When the point defect Cu_{i}^0 in Hg3Zn2SeTe4 (Cm) (30-atom simulation cell) is calculated with DFT-PBEsol, the largest shift of a host atom is 2.062 Å.
When a sheet of CdCl2-type CoCl2 (R-3m) (1 layer) is calculated with rVV10, the mean distance to the nearest neighbour is 2.456 Å, the height between the outermost atoms is 2.690 Å and the lattice constant a is 3.560 Å.
When HfZrTi3MoN6 (Cm) is calculated with PET-OMat-S (machine-learned potential), the formation energy is -1.53 eV/atom.
We ran DFT-PBE on the ThSi2-type barium digermanide(110) surface (I41/amd) (8.4 Å thin film) and found that its density of states within about 0.2 eV of the Fermi level is 0.397 states/eV per atom.
When SnGeSi6 (Amm2) is calculated with DFT-PBEsol, the energy of mixing from GeSi3 and SnSi3 in the Cmcm structure is -4.786 meV/atom.
When a neutral O interstitial in scheelite-type BaWO4 (I41/a) (24-atom cell) is calculated with DFT-PBE, the largest shift of a host atom is 0.855 Å.
We ran DFT-PBE on the point defect P_{Al}^0 in GaAlNP (R3m) (28-atom cell, μi = μi(pure element)) and found that its formation energy is 1.75 eV.
When a (110) slab of niobium phosphide (NbP) (I41md) (4.7 Å thin film) is calculated with DFT-PBEsol (remark: doubtful), the work function is 4.72 eV.
We ran MACE-MPA-0 (machine-learned potential) on the point defect Ga_{Si} (next to 4 C) in Si3C2Ge (I-4m2) (substituted fraction x = 1/15) and found that its substitution energy is 0.83 eV.
We ran DFT-PBE on barium zirconate (BaZrO3) (I4/mcm) and found that its lattice constant a is 5.971 Å and its lattice constant c is 8.463 Å.
When yttrium orthoaluminate (YAlO3) (R-3c) is calculated with DFT-PBE, the lattice constant a is 5.306 Å, the lattice constant c is 12.76 Å, the density is 5.250 g/cm³, the mean distance to the nearest neighbour is 1.976 Å and the mean distance from Y to its 3 nearest neighbours is 2.245 Å. Measurements on YAlO3 (Pnma) find a density of 5.37 g/cm³ (298 K, Ce-activated).
We ran PET-OMat-S (machine-learned potential) on MgMn6Sn5Ge (P6mm) and found that its formation energy is -0.02 eV/atom.